{"formula": "Al4(P2S6)3", "sg": "C2", "case": "(201) surface, ending in 2 S (out of 3 S) over P, 3 S, Al, S (out of 3 S) and P, from the bulk band edges", "xc": "r²SCAN+rVV10", "E_vac − E_VBM [eV]": 6.7}
{"formula": "Sc₃InN₀.₇₅C₀.₂₅", "sg": "Pm3̄m", "case": "random alloy", "xc": "r2SCAN", "average Sc–N nearest-neighbor distance [Å]": 2.23, "average Sc–C nearest-neighbor distance [Å]": 2.25}
{"formula": "MgZnSe₂ (101)", "sg": "I4̄2d", "case": "half a layer of Se termination above Mg, from the bulk band edges", "xc": "HSE06", "E_vac − E_VBM [eV]": 6.6}
{"formula": "skippenite (Bi2TeSe2)", "sg": "R-3m", "case": "interstitial H", "xc": "HSE06", "(+/-) level relative to the valence band maximum [eV]": 1.02, "(+/-) level's depth below the conduction band minimum [eV]": 0.18}
{"formula": "NbCrP", "sg": "Pnma", "case": "(001) surface, ending in Cr over P", "xc": "r2SCAN", "E_vac − EF [eV]": 4.2}
{"formula": "AgCuAl2O4", "sg": "P-6m2", "case": "Er on Ag's site", "xc": "r²SCAN with HSE06 band edges", "remark": "further charges may be stable", "non-4f unpaired-electron count for net charge +2": 0.00, "non-4f unpaired-electron count for net charge +1": 1, "non-4f unpaired-electron count for net charge 0": 0.00}
{"formula": "monoclinic zirconium dioxide", "sg": "P2₁/c", "case": "(Hᵢ + Nb_Zr) complex", "xc": "r2SCAN", "binding energy Eb for Nb_Zr⁺ + Hᵢ⁺ -> (Nb_Zr-Hᵢ)²⁺ (isolated defects minus complex) [eV]": -0.11, "binding energy Eb for Nb_Zr⁰ + Hᵢ⁺ -> (Nb_Zr-Hᵢ)⁺ (isolated defects minus complex) [eV]": 0.09, "binding energy Eb for Nb_Zr⁺ + Hᵢ⁻ -> (Nb_Zr-Hᵢ)⁰ (isolated defects minus complex) [eV]": 0.63, "binding energy Eb for Nb_Zr⁰ + Hᵢ⁻ -> (Nb_Zr-Hᵢ)⁻ (isolated defects minus complex) [eV]": 0.28, "binding energy Eb for Nb_Zr⁻ + Hᵢ⁻ -> (Nb_Zr-Hᵢ)²⁻ (isolated defects minus complex) [eV]": -0.07}
{"formula": "2H-tungsten diselenide", "case": "(Nb_W + N_Se) complex", "xc": "r2SCAN", "binding energy Eb for N_Se⁰ + Nb_W⁻ -> (N_Se-Nb_W)⁻ (isolated defects minus complex) [eV]": -0.03, "binding energy Eb for N_Se⁻ + Nb_W⁻ -> (N_Se-Nb_W)²⁻ (isolated defects minus complex) [eV]": -0.48}